One impact of a neutral 25 eV O atom on β-Si3N4(0001), bare and reconstructed (along the surface normal, targeted 0.1 Å off the highest Si atom, path 0.10 Å from Si (0.6 Å below the top) and 1.66 Å from N (at the top), 0 K slab, depth zero at the host's highest atom, positive downward) was studied in r²SCAN molecular dynamics (remark: one trajectory, not a mean), where its depth of the projectile (at 0.5 fs) equals -2.81 Å, its depth of the projectile (at 4.1 fs) equals -2.18 Å, its depth of the projectile (at 7.7 fs) equals -1.55 Å, its depth of the projectile (at 11.3 fs) equals -0.92 Å, its depth of the projectile (at 14.9 fs) equals -0.42 Å and its depth of the projectile (at 18.8 fs) equals -0.50 Å.

Within r²SCAN molecular dynamics, one impact of a neutral 50 eV Ar atom on bare Cu(111) (incident at 30° from the normal, on a line that passes 0.44 Å from Cu at the top and 1.77 Å from Cu at the top, slab at 0 K, depths below the host's highest atom, negative above it) (remark: one trajectory, not a mean) is found to have a depth of the projectile (at 0.8 fs) of -3.90 Å, a depth of the projectile (at 5 fs) of -3.33 Å, a depth of the projectile (at 9.2 fs) of -2.77 Å, a depth of the projectile (at 13.4 fs) of -2.21 Å, a depth of the projectile (at 17.7 fs) of -1.65 Å and a depth of the projectile (at 22.5 fs) of -1.15 Å.

Within r²SCAN molecular dynamics, one impact of a neutral 25 eV Ar atom on pristine amorphous InGaZnO4 surface (target at 0 K, bombarded at normal incidence, line of incidence 1.57 Å from Ga (1.9 Å below the surface) and 1.76 Å from O (2.2 Å below), depth zero at the highest host atom, negative on the vacuum side) (remark: one trajectory, not a mean; a learned potential made the glass) is found to have a depth of the projectile (at 1.2 fs) of -1.72 Å, a depth of the projectile (at 7.1 fs) of -1.07 Å, a depth of the projectile (at 13 fs) of -0.42 Å, a depth of the projectile (at 19 fs) of 0.23 Å, a depth of the projectile (at 25.1 fs) of 0.87 Å and a depth of the projectile (at 30.3 fs) of 1.38 Å.

Within r²SCAN molecular dynamics, one impact of a neutral 25 eV Kr atom on a-SiO2 surface at a free OH coverage of 1.4 per nm² (target at 0 K, bombarded at normal incidence, line of incidence 0.34 Å from O (0.6 Å below the surface) and 1.46 Å from Si (1.2 Å below), depth zero at the highest host atom, negative on the vacuum side) (remark: one trajectory, not a mean; a learned potential made the glass) is found to have a depth of the projectile (at 59.7 fs) of 0.46 Å, a depth of the projectile (at 79.2 fs) of 0.99 Å, a depth of the projectile (at 149.7 fs) of 2.40 Å, a depth of the projectile (at 250.2 fs) of 3.68 Å, a depth of the projectile (at 398.7 fs) of 2.79 Å and a depth of the projectile (at 560.7 fs) of 1.46 Å.